Calculated properties

At the LAK on r²SCAN geometries level, BAs:Se (F-43m, [Se] = 1.1×10²¹ cm⁻³, 3.12% of the As sublattice) (periodic array of neutral dopants, at the undoped r2SCAN lattice, no spin-orbit coupling) (remark: not checked against measurements) shows a Fermi level above the conduction band edge of 0.272 eV.